[HSE06] 4H-SiC, Va_C-Va_Si complex, 4H polytype, charge -3, spin 1/2, on the hexagonal site of C and the quasi-cubic site of Si, about Cs symmetry, nucleus: C with 4 Si at 1.88 to 1.90 Å, 1.9 Å from the atom with the most spin, mean of 2 alike: ¹³C isotropic hyperfine parameter a_iso = 14.3 MHz, ¹³C anisotropic hyperfine parameter b (A∥ = a + 2b) = 3.27 MHz, N↑ − N↓ in the atom's Voronoi cell = 0.036 electrons, s-orbital spin population in the atom's PAW sphere = 0.002 electrons, p-orbital spin population in the atom's PAW sphere = 0.013 electrons
[r2SCAN on HSE06 geometries] diamond (C), C_i-H_i complex, charge 0, spin 1/2, about Cs symmetry, nucleus: C with 4 C at 1.44 to 1.58 Å, 2.23 Å from the atom with the most spin, mean of 2 alike (remark: in a test radical the isotropic part was over 25% off the all-electron value): ¹³C isotropic hyperfine parameter a_iso = 66.6 MHz, ¹³C anisotropic hyperfine parameter b (A∥ = a + 2b) = 6.09 MHz